Calculated properties

Q: What does r2SCAN+rVV10 give for the ligand transfer F* + SnCl4 → Cl* + SnFCl3, which hands Cl to a top Al atom (originally bonded to 3 O and 3 F) on fluorine-passivated α-Al₂O₃(0001) with 15.3 fluorine atoms per nm² (1.37 nm² cell) (remark: not checked against measurements; a surface atom is also pulled from its site; the product has a lower form)?
A: The net reaction energy including product desorption, relative to the separated reactants is 3.19 eV and the energy change on desorption of the gaseous product is 1.02 eV.

Task: estimate the RPBE//rev-vdW-DF2 result for the reaction Ir(EtCp)(cod)* + O* → Ir(EtCp)* + cyclo[CH(O)CH2CH2CHCHCH2CH2CH]* on Ir(100) (cod: 1,5-cyclooctadiene) (remark: this method puts whole depositions too far uphill).
Answer: ΔEr (each adsorbed species calculated separately) -2.04 eV

Q: What does r2SCAN+rVV10//rev-vdW-DF2 give for the step NH₃* + F* → NH₂* + HF* on Rh(111) with a preadsorbed F coverage of 11.9 nm⁻² (1.01 nm² cell) (remark: not checked against measurements; an adsorbed state may be short-lived; the layer rearranges into a higher form than its reference, and a lower one may exist; the slab's lower magnetic state isn't used)?
A: The ΔEr (each adsorbed species calculated separately) is -0.17 eV.

Task: estimate the RPBE//rev-vdW-DF2 result for Ni(CH₂CHCH₂)(a) → Ni(CH₂CHCH)(a) + H(a) on the Ni(111) facet (remark: this method puts whole depositions too far uphill).
Answer: ΔEr (each adsorbed species calculated separately) 0.66 eV